compound	symmetry	method	result
monoclinic InGa2Sb3	Cm, #8	PBE	formation energy per atom -0.12 eV per atom
trigonal PbSi5C6	P3m1, #156	GFN1-xTB (tight binding)	calculated band gap 1.55 eV